Formula; Symmetry; System; Method; E_vac − EF [eV]
tetragonal CuY₂La(110) surface; P4/mmm, No. 123; 4.9 Å thick film; vdW-DF-C09; 2.21
trigonal AlYSi₂(10-11) surface; P-3m1, No. 164; 16.9 Å thick film; r2SCAN+SOC; 4.29
tetragonal Au₈Cr(100) surface; I4/mmm, No. 139; 8.6 Å thick film; DFT-HSE06; 4.90
ScAgGe; P-6m2; (11-20) surface, 8.6 Å film; DFT-r2SCAN; 4.15